## rutile GeO2 (P42/mnm), Ru on Ge's site, charge 0, spin 1, about D2h symmetry, nucleus: O with 2 Ge at 1.88 Å and 1 Ru at 1.95 Å, 1.95 Å from the atom with the most spin, mean of 2 alike
r2SCAN on HSE06 geometries results
remark: in a test radical the isotropic part was over 25% off the all-electron value
isotropic ¹⁷O HFCC: -3.77 MHz
axial component of the ¹⁷O hyperfine tensor, (A∥ − A_iso)/2: -5.03 MHz

## neutral Si–O bond hydrolysis in Si(OSiH3)(OH)2–OH (SiO2 cluster model) in water, 3 further explicit waters, in pure water, associative path
ωB97M-V/C-PCM//B3LYP-D4 results
remark: this method missed its lab check; in ωB97M-V/SMD it lies below a neighboring minimum, so is no barrier from that side
free energy at 25 °C of the second activated complex (2 hydrogen transfers) relative to the sum of the individual reactant free energies: 89.1 kJ/mol
G(TS3, 2 H transfers) − ΣG(isolated reactants) at 25 °C: 89.8 kJ/mol

## cubic yttria (Ia-3), Si_Y center, on the Y site with 6 O neighbours at a mean 2.28 Å, net spin 1 μB at charge 0 and 0 μB at charge -1, in a metastable form at charge 0
hybrid DFT (HSE06) results
remark: it has rearranged away from the named sites; one charge is never the lowest (negative U); such values missed their lab check
energy released on relaxing charge state 0 from the equilibrium geometry of charge state -1 to its own: 1.45 eV
mean number of phonons emitted (Huang–Rhys factor) on relaxing in charge state 0 from the charge -1 geometry: 33
ħω_eff, charge state q = 0, along the 0/-1 configuration coordinate: 40 meV
energy released on relaxing charge state -1 from the equilibrium geometry of charge state 0 to its own: 1.46 eV
mean number of phonons emitted (Huang–Rhys factor) on relaxing in charge state -1 from the charge 0 geometry: 31
ħω_eff, charge state q = -1, along the 0/-1 configuration coordinate: 44 meV

## ordered Hf0.5Zr0.5O2 (Pc), Cr_Hf center, polar orthorhombic phase, Hf and Zr in alternate (001) planes, charge 0, spin 1, about C1 symmetry, nucleus: Cr with 6 O at 1.79 to 2.15 Å, part of the defect and with the most spin
DD-PBE0 on HSE06 geometries results
remark: not checked against measurements
⁵³Cr quadrupole coupling constant: 25.2 MHz

## amorphous indium gallium zinc oxide with an atomic ratio of In:Ga:Zn = 3:1:2, O atom (of a hydroxyl; neighbours In at 2.12 Å (which has 5 O), In at 2.14 Å (5 O); H at 0.981 Å; 0.98 Å from the defect) at interstitial H (charge +1; as a hydroxyl; nearest metals In at 2.6 Å, In at 2.7 Å, In at 2.7 Å, Zn at 2.9 Å and Ga at 3.0 Å), 1 eV broadening, energy scale calibrated to ZnO's measured peak
r2SCAN with a full core hole results
remark: not checked against measurements; a learned potential made the glass; the structure isn't a minimum in HSE06
O K-edge XAS peak cross-section (1st of 2 peaks): 0.83 Mb
X-ray absorption cross-section σ at the 2nd of 2 O K-edge peaks: 1.41 Mb

## unsupported 6-cation-layer (100) slab cleaved from ferroelectric o-Hf0.5Zr0.5O2 (Pca21), polar axis c, Hf and Zr in alternate planes, 1×2 cell, bare, doped with 1 Ge for Hf per 51 Å² cell, dopants in the outermost cation layer at the face with the lower vacuum level before doping
r2SCAN+rVV10 results
remark: not checked against measurements; the doped film is only metastable
layer-resolved mean bond-vector change on doping, cation layer 1 from the higher-E_vac face of the pristine film: 0.01 Å
layer-resolved mean bond-vector change on doping, cation layer 2 from the higher-E_vac face of the pristine film: 0.01 Å
layer-resolved mean bond-vector change on doping, cation layer 3 from the higher-E_vac face of the pristine film: 0.02 Å
layer-resolved mean bond-vector change on doping, cation layer 4 from the higher-E_vac face of the pristine film: 0.04 Å
layer-resolved mean bond-vector change on doping, cation layer 5 from the higher-E_vac face of the pristine film: 0.16 Å
layer-resolved mean bond-vector change on doping, cation layer 6 from the higher-E_vac face of the pristine film: 0.22 Å

## Q³ α-cristobalite SiO2(101) surface (4.9 SiOH nm⁻²), band of the O-H stretch of OH bonded to Si (one mode per cell) at the reacting site after the step O-H* + SiMe3(OEt) → O-SiMe2(OEt)* + CH4, 1.6 nm² cell
rev-vdW-DF2 results
remark: such values missed their lab check in r2SCAN+rVV10; the product may have lower forms
harm. freq.: 3651 cm^-1

## surface step AlH3(N(CH3)3)* → H* + AlH2(N(CH3)3)* on Cl-precovered Mo(110) (8.0 Cl per nm²), 1.12 nm² cell
r2SCAN+rVV10//rev-vdW-DF2 results
remark: the same calculation in rev-vdW-DF2 missed its lab check on clean surfaces' barriers; the barrier may be too high, as the path starts above the reactants' lowest state; the saddle has no imaginary mode on a rigid slab; the layer rearranges into a higher form than its reference, and a lower one may exist
transition-state energy referenced to the vapor-phase reactant: -1.57 eV
transition-state destabilization relative to the clean surface, both energies referenced to the gas (positive = less stable): 2.31 eV